Calculated properties

non-crystalline InGaZnO4 formed by cooling at 270 kelvin per picosecond, O atom (bonded to 2 In and 1 Ga; 2.59 Å from the defect) at interstitial H (charge -1; as a hydroxyl; nearest metals Ga at 2.4 Å, In at 2.5 Å, Zn at 2.5 Å, In at 2.8 Å and In at 2.8 Å)
functional: LAK on r²SCAN geometries
remark: such values missed their lab check; a learned potential made the glass; metals trap two of the electrons, and in HSE06 such forms are almost never as stable as charge +1; includes a lasting rearrangement of the glass
¹⁷O C_Q: 4.66 MHz

amorphous In-Ga-Zn-O (In:Ga:Zn = 1:3:6), O atom (bonded to 4 Zn; 3.02 Å from the defect) at an O vacancy holding one H (charge -1; as H on metal; the missing O was bonded to 1 In, 1 Ga and 2 Zn; nearest metals Ga at 1.9 Å, Zn at 2.0 Å, Zn at 2.3 Å, In at 2.9 Å and Zn at 3.5 Å)
functional: HSE06 on r²SCAN geometries
remark: such values missed their lab check; a learned potential made the glass; it may ionize in a larger cell; metals trap two of the electrons, and in HSE06 such forms are almost never as stable as charge +1
¹⁷O C_Q: 1.53 MHz

Ga2O3 in the amorphous state, O atom (bonded to 3 Ga; 3.39 Å from the defect) at interstitial H (charge +1; as a hydroxyl; nearest metals Ga at 2.4 Å, Ga at 2.5 Å, Ga at 2.6 Å, Ga at 2.7 Å and Ga at 3.2 Å)
functional: HSE06 on r²SCAN geometries
remark: such values missed their lab check; a learned potential made the glass
¹⁷O C_Q: 4.69 MHz

amorphous In-Ga-Zn-O (In:Ga:Zn = 2:2:1), O atom (bonded to 3 Ga; 3.17 Å from the defect) at interstitial H (charge +1; as a hydroxyl; nearest metals Ga at 2.3 Å, Ga at 2.5 Å, Ga at 2.5 Å, In at 2.6 Å and Zn at 3.0 Å)
functional: LAK on r²SCAN geometries
remark: such values missed their lab check; a learned potential made the glass
¹⁷O C_Q: -2.68 MHz

amorphous In-Ga-Zn-O (In:Ga:Zn = 2:1:3), O atom (bonded to 2 In and 1 Zn; 3.51 Å from the defect) at interstitial H (charge +1; as a hydroxyl; nearest metals In at 2.3 Å, Zn at 2.5 Å, In at 2.6 Å, Zn at 3.0 Å and In at 3.1 Å)
functional: LAK on r²SCAN geometries
remark: such values missed their lab check; a learned potential made the glass
¹⁷O C_Q: 4.50 MHz

amorphous In2O3, O atom (bonded to 3 In; 3.22 Å from the defect) at interstitial H (charge -1; as a hydroxyl; nearest metals In at 2.7 Å, In at 2.8 Å, In at 2.9 Å, In at 3.0 Å and In at 3.1 Å)
functional: LAK on r²SCAN geometries
remark: such values missed their lab check; a learned potential made the glass; it may ionize in a larger cell; metals trap two of the electrons, and in HSE06 such forms are almost never as stable as charge +1
¹⁷O C_Q: 4.19 MHz

amorphous In-Ga-Zn oxide (In:Ga:Zn = 3:1:1), O atom (bonded to 3 In and 1 Zn at 2.10 to 2.24 Å), defect-free, quenched sample 3
functional: HSE06 on r²SCAN geometries
remark: such values missed their lab check; a learned potential made the glass
¹⁷O C_Q: 3.07 MHz

amorphous In-Ga-Zn-O (In:Ga:Zn = 5:1:3), O atom (bonded to 2 In, 1 Ga and 1 Zn; 2.57 Å from the defect) at an O vacancy holding one H (charge -1; as H on metal; the missing O was bonded to 1 Ga and 2 Zn; nearest metals In at 1.6 Å, In at 1.8 Å, Zn at 1.9 Å, Zn at 3.5 Å and In at 3.6 Å)
functional: r²SCAN
remark: such values missed their lab check; a learned potential made the glass; it may ionize in a larger cell; metals trap two of the electrons, and in HSE06 such forms are almost never as stable as charge +1
¹⁷O C_Q: 2.29 MHz
electric field gradient asymmetry parameter: 0.63

amorphous In-Ga-Zn oxide (In:Ga:Zn = 1:1:4), O atom (bonded to 3 In and 1 Zn at 2.06 to 2.33 Å), defect-free, quenched sample 2
functional: HSE06 on r²SCAN geometries
remark: such values missed their lab check; a learned potential made the glass
¹⁷O C_Q: -2.52 MHz

amorphous In-Ga-Zn oxide (In:Ga:Zn = 2:1:2), O atom (bonded to 2 In and 2 Zn; 3.70 Å from the defect) at interstitial H (charge -1; as a hydroxyl; nearest metals Ga at 2.5 Å, Ga at 2.6 Å, Zn at 2.7 Å, Zn at 2.7 Å and Zn at 3.0 Å)
functional: HSE06 on r²SCAN geometries
remark: such values missed their lab check; a learned potential made the glass; it may ionize in a larger cell; metals trap two of the electrons, and in HSE06 such forms are almost never as stable as charge +1; includes a lasting rearrangement of the glass
¹⁷O C_Q: -1.84 MHz

amorphous In-Ga-Zn-O (In:Ga:Zn = 1:1:2), O atom (neighbours Ga at 1.84 Å (which has 4 O), Zn at 2.03 Å (4 O), In at 2.22 Å (5 O), Zn at 2.25 Å (4 O); 3.79 Å from the defect) at an O vacancy holding one H (charge -1; as H on metal; the missing O was bonded to 2 In and 2 Zn; nearest metals Zn at 1.6 Å, In at 1.9 Å, Zn at 2.3 Å, In at 2.8 Å and Zn at 3.5 Å)
functional: HSE06 on r²SCAN geometries
remark: such values missed their lab check; a learned potential made the glass; metals trap two of the electrons, and in HSE06 such forms are almost never as stable as charge +1
¹⁷O C_Q: -2.38 MHz
electric field gradient asymmetry parameter: 0.53

amorphous In-Zn-O with In:Zn = 1:3, O atom (bonded to 4 Zn; 3.43 Å from the defect) at an O vacancy holding one H (charge +1; as H on metal; the missing O was bonded to 1 In and 3 Zn; nearest metals Zn at 1.9 Å, In at 2.1 Å, Zn at 2.3 Å, Zn at 2.8 Å and Zn at 3.2 Å)
functional: HSE06 on r²SCAN geometries
remark: such values missed their lab check; a learned potential made the glass
¹⁷O C_Q: -1.82 MHz

amorphous In-Ga-Zn-O (In:Ga:Zn = 2:3:1), O atom (bonded to 1 In and 2 Ga; 1.86 Å from the defect) at interstitial H (charge +1; as a hydroxyl; nearest metals Ga at 2.6 Å, In at 2.6 Å, Ga at 2.7 Å, In at 2.8 Å and In at 3.0 Å)
functional: LAK on r²SCAN geometries
remark: such values missed their lab check; a learned potential made the glass; the sign means little, as η is near 1
¹⁷O C_Q: -3.97 MHz

amorphous In-Ga-Zn-O (In:Ga:Zn = 1:3:2), O atom (bonded to 1 In, 1 Ga and 1 Zn; 3.01 Å from the defect) at an O vacancy (charge 0; the missing O was bonded to 2 Ga and 1 Zn; nearest metals Ga at 1.6 Å, Ga at 1.7 Å, Zn at 1.8 Å, Ga at 3.7 Å and Zn at 3.9 Å)
functional: HSE06 on r²SCAN geometries
remark: such values missed their lab check; a learned potential made the glass
¹⁷O C_Q: 5.47 MHz

amorphous In-Ga-O with In:Ga = 3:1, O atom (bonded to 3 In and 1 Ga; 3.58 Å from the defect) at interstitial H (charge +1; as a hydroxyl; nearest metals In at 2.8 Å, Ga at 2.9 Å, In at 2.9 Å, In at 3.1 Å and In at 3.1 Å)
functional: LAK on r²SCAN geometries
remark: such values missed their lab check; a learned potential made the glass; includes a lasting rearrangement of the glass
¹⁷O C_Q: -2.38 MHz

amorphous In-Ga-O with In:Ga = 1:1, O atom (bonded to 1 In and 2 Ga; to 2 In and 2 Ga without the defect; 3.60 Å from the defect) at interstitial H (charge -1; as a hydroxyl; nearest metals Ga at 2.4 Å, In at 2.6 Å, In at 2.7 Å, Ga at 2.8 Å and Ga at 2.9 Å)
functional: r²SCAN
remark: such values missed their lab check; a learned potential made the glass; the structure isn't a minimum in HSE06; metals trap two of the electrons, and in HSE06 such forms are almost never as stable as charge +1; includes a lasting rearrangement of the glass
¹⁷O C_Q: 4.95 MHz
electric field gradient asymmetry parameter: 0.52

amorphous In-Ga-Zn-O (In:Ga:Zn = 3:2:1), O atom (bonded to 1 In, 1 Ga and 1 Zn at 1.82 to 2.13 Å), sample 2, generated by quenching, no defect introduced
functional: LAK on r²SCAN geometries
remark: such values missed their lab check; a learned potential made the glass
¹⁷O C_Q: 4.82 MHz

amorphous In-Ga-O with In:Ga = 2:1, O atom (bonded to 1 In and 2 Ga at 1.83 to 2.19 Å), sample 1, generated by quenching, no defect introduced
functional: r²SCAN
remark: such values missed their lab check; a learned potential made the glass
¹⁷O C_Q: 6.67 MHz
electric field gradient asymmetry parameter: 0.19

amorphous In-Ga-Zn-O (In:Ga:Zn = 3:1:2), O atom (bonded to 3 In and 1 Zn; 2.93 Å from the defect) at an O vacancy holding one H (charge -1; as H on metal; the missing O was bonded to 2 In and 2 Zn; nearest metals In at 1.3 Å, In at 1.7 Å, In at 2.8 Å, Zn at 3.8 Å and Ga at 3.8 Å)
functional: LAK on r²SCAN geometries
remark: such values missed their lab check; a learned potential made the glass; metals trap two of the electrons, and in HSE06 such forms are almost never as stable as charge +1
¹⁷O C_Q: 0.97 MHz

amorphous In-Zn-O with In:Zn = 2:1, O atom (bonded to 2 In and 1 Zn at 1.97 to 2.21 Å), sample 1, generated by quenching, no defect introduced
functional: HSE06 on r²SCAN geometries
remark: such values missed their lab check; a learned potential made the glass
¹⁷O C_Q: -2.21 MHz

amorphous In-Zn-O with In:Zn = 1:1, O atom (bonded to 2 In and 2 Zn; 3.06 Å from the defect) at an O vacancy (charge 0; the missing O was bonded to 2 In and 1 Zn; nearest metals Zn at 1.7 Å, In at 1.7 Å, In at 2.1 Å, In at 3.2 Å and In at 3.4 Å)
functional: LAK on r²SCAN geometries
remark: such values missed their lab check; a learned potential made the glass
¹⁷O C_Q: -1.42 MHz

amorphous In-Ga-Zn oxide (In:Ga:Zn = 2:1:1), O atom (bonded to 2 In and 1 Ga; to 2 In, 1 Ga and 1 Zn without the defect; 3.15 Å from the defect) at interstitial H (charge -1; as a hydroxyl; nearest metals In at 2.6 Å, In at 2.7 Å, Zn at 2.8 Å, Ga at 2.8 Å and Zn at 3.2 Å)
functional: LAK on r²SCAN geometries
remark: such values missed their lab check; a learned potential made the glass; it may ionize in a larger cell; metals trap two of the electrons, and in HSE06 such forms are almost never as stable as charge +1; the sign means little, as η is near 1
¹⁷O C_Q: -3.92 MHz

amorphous In-Zn-O with In:Zn = 5:1, O atom (bonded to 3 In and 1 Zn; 2.45 Å from the defect) at an O vacancy (charge +2; the missing O was bonded to 4 In and 1 Zn; nearest metals Zn at 2.2 Å, In at 2.5 Å, In at 2.6 Å, In at 2.7 Å and In at 2.8 Å)
functional: r²SCAN
remark: such values missed their lab check; a learned potential made the glass; the sign means little, as η is near 1
¹⁷O C_Q: -1.32 MHz
electric field gradient asymmetry parameter: 0.96

amorphous In-Ga-Zn-O (In:Ga:Zn = 10:1:1), O atom (bonded to 3 In; 3.53 Å from the defect) at an O vacancy holding one H (charge -1; as H on metal; the missing O was bonded to 3 In; nearest metals Ga at 1.6 Å, In at 2.1 Å, In at 2.1 Å, In at 2.2 Å and In at 3.9 Å)
functional: LAK on r²SCAN geometries
remark: such values missed their lab check; a learned potential made the glass; it may ionize in a larger cell; metals trap two of the electrons, and in HSE06 such forms are almost never as stable as charge +1
¹⁷O C_Q: -4.14 MHz

amorphous In-Zn oxide (In:Zn = 1:2), O atom (bonded to 3 In and 1 Zn; 3.27 Å from the defect) at an O vacancy (charge 0; the missing O was bonded to 1 In and 3 Zn; nearest metals In at 1.3 Å, Zn at 1.7 Å, Zn at 2.4 Å, Zn at 2.6 Å and Zn at 3.5 Å)
functional: HSE06 on r²SCAN geometries
remark: such values missed their lab check; a learned potential made the glass
¹⁷O C_Q: -1.44 MHz

amorphous In-Ga-Zn-O (In:Ga:Zn = 1:4:1), O atom (bonded to 2 Ga and 1 Zn at 1.85 to 2.04 Å), sample 1, generated by quenching, no defect introduced
functional: r²SCAN with semicore states
remark: such values missed their lab check; a learned potential made the glass
¹⁷O C_Q: 4.95 MHz

amorphous Ga-Zn-O with Ga:Zn = 1:5, O atom (bonded to 4 Zn; 3.16 Å from the defect) at an O vacancy (charge +2; the missing O was bonded to 1 Ga and 2 Zn; nearest metals Zn at 2.3 Å, Zn at 2.6 Å, Zn at 2.7 Å, Zn at 2.7 Å and Ga at 3.1 Å)
functional: r²SCAN
remark: such values missed their lab check; a learned potential made the glass; includes a lasting rearrangement of the glass
¹⁷O C_Q: -2.63 MHz
electric field gradient asymmetry parameter: 0.45

amorphous In-Ga-Zn-O (In:Ga:Zn = 5:1:6), O atom (bonded to 1 In, 2 Ga and 1 Zn; 3.96 Å from the defect) at interstitial H (charge -1; as a hydroxyl; nearest metals Zn at 2.3 Å, Zn at 2.4 Å, In at 2.7 Å, In at 2.7 Å and In at 3.1 Å)
functional: LAK on r²SCAN geometries
remark: such values missed their lab check; a learned potential made the glass; metals trap two of the electrons, and in HSE06 such forms are almost never as stable as charge +1; includes a lasting rearrangement of the glass
¹⁷O C_Q: -2.51 MHz

amorphous In-Ga-O with In:Ga = 1:2, O atom (bonded to 2 In and 2 Ga at 1.86 to 2.56 Å), sample 1, generated by quenching, no defect introduced
functional: LAK on r²SCAN geometries
remark: such values missed their lab check; a learned potential made the glass
¹⁷O C_Q: 3.57 MHz

amorphous In-Ga-Zn-O (In:Ga:Zn = 4:2:3), O atom (bonded to 3 In and 1 Zn at 2.06 to 2.18 Å), sample 6, generated by quenching, no defect introduced
functional: HSE06 on r²SCAN geometries
remark: such values missed their lab check; a learned potential made the glass
¹⁷O C_Q: -3.28 MHz